Computed values

According to r2SCAN+rVV10, InSb$_3$S$_6$ (space group No. 11) has a lowest optical phonon frequency at Γ of 17 cm^-1, a highest Γ-point phonon frequency including LO–TO splitting of 345 cm^-1 and a mean infrared-active phonon frequency of 86 cm^-1. At the DFT-r2SCAN level, the (001) surface of ε-Ag3Sn (space group Pmmn) (another cut) shows a work function Φ of 4.30 eV. According to DFT-PBEsol, KMgPO$_4$ (space group No. 173) has a lowest principal piezoelectric d coefficient (E ∥ polar axis) of -1.9 pC/N, a maximum thickness-shear electromechanical coupling coefficient k² of 3.5 %, a largest transverse piezoelectric stress coefficient e$_{31}$,f of a film clamped in plane of 0.22 C/m2 and a largest ratio of the squared effective piezoelectric coefficient e$_{31}$,f to the absolute permittivity of 0.8 GPa. At the DFT-r2SCAN level, niobium telluride (NbTe$_2$) (space group No. 12) shows a net magnetic moment μ of 0.00 μB/atom. At the phonons at Γ and the response to a field (r2SCAN) level, AgCuSc2Te4 (space group R3m) (temperature: 900, bands: hse06, carriers: electrons, doping: 19) shows an ε$_{static}$ as supplied to AMSET of 20.2 and an effective polar optical phonon energy of 25 meV. At the r2SCAN+U level, the (001) surface of barium lanthanum iron oxide (BaLaFeO$_4$) (space group No. 107) (remark: may be polar) shows a surface energy σ of 0.86 J m⁻². According to r2SCAN+U, magnesium tungsten oxide (MgWO$_4$) (space group No. 216) has a formation energy per atom of -2.49 eV atom⁻¹. Measurements on MgWO4 (P2/c) find a formation enthalpy of -345.2 kcal/mol (298 K). According to r2SCAN+rVV10, CrKr$_2$F$_{10}$ (space group No. 166) has a formation energy per atom of -1.17 eV atom⁻¹.